crystal; space group; system; method; distance between Ga and its nearest neighbor Se in the +1 charge state [Å]; Ga dopant offset from the lattice site at q = +1 [Å]
MgZn7Se8; F-43m; Ga on Mg's site, an ordered alloy; HSE06; 2.42; 0.01